DFT results

## triclinic ordered Sn0.5Ge0.5 (space group P-1), indium substitutional on tin (site 2 of 3), 1 in 12
PET-MAD-S 1.6 (machine-learned potential) results
substitutional energy: 0.01 eV

## C40 CrSi2 (space group P6222), Mo substituting for Cr, 1 in 9
PET-OMat-S (machine-learned potential) results
substitutional energy: -0.13 eV

## Sb6Se2Te7 (space group Cm), sheet, 1 layer
SevenNet-0+D3(BJ) (machine-learned potential) results
cleaving energy: 0.42 J/m2

## monoclinic CoZrSi(010) (space group P21/m), 5.7 Å film
DFT-r2SCAN results
calculated E_gap: 0.00 eV